Calculations on the complex formed by a substitutional N impurity at the As site and H in an interstitial position in GaAs (gallium arsenide) (charge 0, spin 1/2, about C3v symmetry, nucleus: As with 4 Ga at 2.45 to 2.46 Å, 10.3 Å from the atom with the most spin, mean of 3 alike) with HSE06 (remark: the isotropic part lacks core polarization; in a test radical the isotropic part was over 25% off the all-electron value) yield an isotropic ⁷⁵As hyperfine coupling a of 6.39 MHz and an axial ⁷⁵As hyperfine coupling b (A∥ = a + 2b) of 0.23 MHz.